First-principles data

Formula; Space group; Case; Method; Remark; Result
2-MnP4; -; ε_biax = +2% in the (010) plane; MACE-MPA-0+D3(BJ) (machine-learned potential); -; lowest Γ-point phonon frequency excluding acoustic modes (imaginary reported as negative) 98.03 cm^-1
MgZn3SSe3; Pmm2; -; r²SCAN; without LO-TO splitting; highest Γ-point phonon frequency 312 cm^-1
Hf2ZrS6; Cm; uniaxial strain ∥ [100]: +2%; r²SCAN; -; "lowest Γ-point phonon frequency excluding acoustic modes (imaginary reported as negative) 61.37 cm^-1; ⟨ε_∞⟩ 8.663; polarization-averaged long-wavelength refractive index 2.943"
CoTe5; P2/m; at 2 GPa; LDA; -; calculated energy gap 0.00 eV